Simulation summary

Crystal; Space group; System; Theory; Remark; Result
single Mo atom adsorbed at the B step edge (triangular microfacet) of Au(111); -; -; r2SCAN+rVV10; "this method missed its lab check on barriers; the adatom is metastable, as it's lower once it enters or rearranges the surface"; "Ed on the upper terrace (hop mechanism) 0.076 eV; Ea for hopping along the step foot 0.413 eV; energy barrier for an adatom at the upper step edge to hop down to the lower terrace 0.403 eV; Ehrlich–Schwoebel barrier for hopping (step-descent saddle energy minus terrace saddle energy) 0.341 eV; step-down diffusion barrier via atomic exchange, relative to the upper-edge site 0.054 eV; excess energy of the exchange-descent transition state over the terrace-diffusion transition state -0.007 eV"
SiCl4 adsorbed on Rh(211); -; -; optB88-vdW//rev-vdW-DF2; the same calculation in rev-vdW-DF2 missed its lab check; "chemisorption or physisorption energy (negative if bound) -0.92 eV; ΔE_form with HCl, SiH4 and H2 gases as the energy reference -4.17 eV"
ferroelectric LiTaO3; R3c; B on Ta's site; r²SCAN; this charge state isn't settled; "Bader charge on B for defect charge state q = +4 2.43 e; Bader charge on B for defect charge state q = +3 2.43 e; Bader charge on B for defect charge state q = -2 2.42 e"
magnesium-doped tetragonal ZrO2 (space group P42/nmc) with Mg on 3.12% of its cation sites and compensating vacancies on 1.56% of its O sites; -; coherent with the (001) plane of the polar phase at -2% biaxial strain, in its own most stable orientation, one SQS supercell (Zr31MgO63); r2SCAN+rVV10; -; "density ρ 6.127 g/cc; effective infrared-active mode frequency 243 cm⁻¹"
HN(CH3)2 adsorbed on Al/Ni-terminated NiAl(110); -; -; detailed balance with unit sticking on optB88-vdW//rev-vdW-DF2; the same calculation in rev-vdW-DF2 missed its lab check on binding energies; "lg(k_des/s⁻¹) at T = 200 °C 5.5; lg(k_des/s⁻¹) at T = 300 °C 7.5; lg(k_des/s⁻¹) at T = 400 °C 8.8"
SiCl* + H* → HCl* + Si* on the Si-terminated IrSi(011) surface (b < a < c); -; -; RPBE//rev-vdW-DF2; -; E_act vs. separately adsorbed reactants 1.53 eV
alpha-calcium fluoride; -; Zr dopant on a Ca site, best-case growth conditions for incorporation, μ_Zr = 0 eV and μ_Ca = -2.43 eV with the elemental standard states as zero; r2SCAN with HSE06 band edges; not checked against measurements; "energy of formation for net charge +2 with the electron chemical potential at the VBM -12.02 eV; energy of formation for net charge +1 with the electron chemical potential at the VBM -5.92 eV; energy of formation for net charge 0 with the electron chemical potential at the VBM 1.53 eV; formation energy ΔEf with the Fermi level at the center of the bandgap -2.57 eV"
a free-standing (101) film of 8 cation layers cut from polar orthorhombic (Pmn21) HfO2; -; indexed on a 3.4 × 5.1 × 3.8 Å cell, bare, faces named by its polarization as cut; PBEsol on r2SCAN+rVV10 geometries; not checked against measurements; energy of the uncleaved crystal above the bulk monoclinic phase (space group P21/c) 115.1 meV per cation
a Si dangling bond (backed by two Si and one O) near the interface of SiO2 on Si(001) (model 3); -; 0.7 Å into the Si from interface 2, total charge 0, reaction: Si-H → H in one of that atom's back bonds; HISS + transition-state theory with a kT/h prefactor; "one path at one site in one model; the same calculation in HSE06 missed its lab check"; "log10 of the zero-point-energy-corrected forward reaction frequency in Hz (s⁻¹) at 125 °C -14.1; log10 of the zero-point-energy-corrected forward reaction frequency in Hz (s⁻¹) at 400 °C -2.8"
melt-quenched amorphous InGaZnO4 (quench rate 3 K/ps); -; "In atom (bonded to 5 O; 3.86 Å from the defect) at an O vacancy (charge +2; the missing O was bonded to 1 In, 1 Ga and 2 Zn; nearest metals Zn at 1.8 Å, Zn at 1.8 Å, Ga at 2.7 Å, In at 3.0 Å and Zn at 3.0 Å)"; LAK on r2SCAN geometries; "such values missed their lab check, which had only other elements; a learned potential made the glass; includes a lasting rearrangement of the glass"; QCC C_Q for In-115 158 MHz
otherwise Cl-covered Si(001)-2×1; -; reaction SiF4(g) → SiF3* + F* (dissociative adsorption) at the two atoms of one dimer (bare Si and bare Si), 2.36 nm² cell; transition-state theory on r2SCAN+rVV10; this method missed its lab check on barriers; "log10 of the barrier-crossing rate in s⁻¹ per vacant site from the gas phase at 400 °C and 1 Torr 0.7; log10 of the barrier-crossing rate in s⁻¹ per vacant site from the gas phase at 600 °C and 1 Torr 1.0; log10 of the barrier-crossing rate in s⁻¹ per vacant site from the gas phase at 800 °C and 1 Torr 1.2; log10 of the barrier-crossing rate in s⁻¹ per vacant site from the gas phase at 1000 °C and 1 Torr 1.4; log10 surface reaction rate constant (s⁻¹, from the adsorbed state, 400 °C) 8.3; log10 surface reaction rate constant (s⁻¹, from the adsorbed state, 600 °C) 9.0"
amorphous In-Ga-Zn oxide (In:Ga:Zn = 2:2:1); -; O atom (neighbours In at 2.08 Å (which has 5 O), In at 2.13 Å (5 O), In at 2.13 Å (6 O)), defect-free, quenched sample 1, 1 eV broadening, energy scale calibrated to ZnO's measured peak; LAK with a full core hole on r2SCAN geometries; "not checked against measurements; a learned potential made the glass"; "O K-edge XAS peak cross-section (1st of 3 peaks) 0.97 Mb; O K-edge XAS peak cross-section (peak 2 of 3) 0.69 Mb; O K-edge XAS peak height (absolute cross section, 3rd of 3 peaks) 0.44 Mb"
substitutional Ga at a top-layer Al site of the Al/Ru-terminated RuAl(110) surface; -; -; r2SCAN+rVV10 on rescaled rev-vdW-DF2 geometries; "the same calculation in rev-vdW-DF2 missed its lab check on pure metals; the slab may have a lower magnetic state"; "E_subst for Ga replacing Al, with μ(Ga) = E(GaH3, gas) − (3/2)E(H2, gas) and μ(Al) = E(solid Al) per atom -1.26 eV; energy of segregation from the corresponding site 4.2 Å deep to this site (negative if favorable) -0.41 eV"
1,3-CHD_ads → cyclo[CH2CHCHCHCHCH]_ads + H_ads on the (211) facet of Ir; -; chd: 1,3-cyclohexadiene; r2SCAN+rVV10//rev-vdW-DF2; not checked against measurements; ΔEr (each adsorbed species calculated separately) -0.62 eV
wurtzite GaN; P63mc; W on Ga's site, net spin 0 μB at charge +3 and 1 μB at charge +2; r²SCAN; such values missed their lab check; "E(q = +3, Req of q = +2) − E(q = +3, Req of q = +3) 0.60 eV; dimensionless Huang–Rhys coupling constant S for the defect relaxing in charge state +3 from its charge +2 geometry 11; energy of the effective phonon mode at charge +3, 1D configuration coordinate for the +3/+2 transition 46 meV; E(q = +2, Req of q = +3) − E(q = +2, Req of q = +2) 0.58 eV; dimensionless Huang–Rhys coupling constant S for the defect relaxing in charge state +2 from its charge +3 geometry 11; energy of the effective phonon mode at charge +2, 1D configuration coordinate for the +3/+2 transition 45 meV"
amorphous mixed oxide of indium, gallium and zinc in the atomic proportions 3:2:1; -; "O atom (bonded to 1 In, 2 Ga and 1 Zn; to 2 Ga and 1 Zn without the defect; 3.49 Å from the defect) at an O vacancy (charge +2; the missing O was bonded to 2 In, 1 Ga and 1 Zn; nearest metals Zn at 2.5 Å, In at 2.8 Å, Ga at 2.8 Å, In at 3.3 Å and In at 3.5 Å)"; HSE06 on r2SCAN geometries; "such values missed their lab check; a learned potential made the glass; includes a lasting rearrangement of the glass"; ¹⁷O quadrupole coupling C_Q (eQV_zz/h) 1.40 MHz